First-principles data

Hf0.5Zr0.5O2 in the centrosymmetric orthorhombic Pbcn structure with tantalum substituting for 12.5% of the cations and nitrogen for 6.25% of the anions (zero external stress, random alloy modelled by one Hf14Zr14Ta4O60N4 SQS) was studied in r2SCAN+rVV10, where its mean net Bader charge of Ta equals 2.92 e, its mean net Bader charge of Hf equals 2.73 e, its mean net Bader charge of Zr equals 2.70 e, its mean net Bader charge of O equals -1.35 e and its mean net Bader charge of N equals -1.63 e.
Within r2SCAN+rVV10, non-polar orthorhombic (Pbcn) Hf0.5Zr0.5O2 with Ba on 6.25% of the cation sites and Ta on 12.5% of the cation sites (stress-free, one quasi-random Hf13Zr13Ta4Ba2O64 cell) is found to have a mean net Bader charge of Ta of 3.04 e, a mean net Bader charge of Hf of 2.73 e, a mean net Bader charge of Zr of 2.69 e, a mean net Bader charge of Ba of 1.57 e and a mean net Bader charge of O of -1.34 e.
polar Pca2₁ HfO2 with cation-site fractions of 3.12% Ca and 6.25% Ta (zero external stress, random alloy modelled by one Hf29Ta2CaO64 SQS) was studied in r2SCAN+rVV10, where its mean net Bader charge of Ta equals 3.04 e, its mean net Bader charge of Hf equals 2.73 e, its mean net Bader charge of Ca equals 1.58 e and its mean net Bader charge of O equals -1.36 e.